DFT results

crystal, space group, theory, result
monoclinic Rb3Ce2AcTe6, "C2/m, no. 12", r2SCAN+rVV10, cell volume per atom 40.8 Å³/atom
CdS, R3m, r2SCAN+rVV10, number of electrons in occupied 4d states per Cd atom 10; VBM-referenced center of mass of the occupied Cd 4d partial DOS -7.55 eV; number of electrons in occupied 3p states per S atom 5.2; VBM-referenced center of mass of the occupied S 3p partial DOS -2.02 eV